Computed values

1. Y4MgPdZn2 (space group R-3m, rhombohedral): r2SCAN real relative permittivity (n² − k²) at 633 nm 0.38, Im(ε) at 633 nm 15
2. ScPtGaGe (space group C2/m): r2SCAN real relative permittivity (n² − k²) at 633 nm 4.8, Im(ε) at 633 nm 22
3. Hf2BiAs (space group P6_3/mmc, hexagonal): r2SCAN real relative permittivity (n² − k²) at 633 nm 6.9, Im(ε) at 633 nm 14
4. Sc12Ni5Ga (space group Immm, orthorhombic): r2SCAN real relative permittivity (n² − k²) at 633 nm -2.1, Im(ε) at 633 nm 18
5. Ca3MgNi2 (space group C2/m): r2SCAN+rVV10 real relative permittivity (n² − k²) at 633 nm -5.5, Im(ε) at 633 nm 9.4
6. KAu3Si2 (space group C2/m, monoclinic): r2SCAN real relative permittivity (n² − k²) at 633 nm 7.1, Im(ε) at 633 nm 21
7. Sc2Ni3Ge4 (space group Cmce): r2SCAN real relative permittivity (n² − k²) at 633 nm -1.2, Im(ε) at 633 nm 19
8. HfCuAg (space group P4/nmm, tetragonal): r2SCAN real relative permittivity (n² − k²) at 633 nm 4.8, Im(ε) at 633 nm 23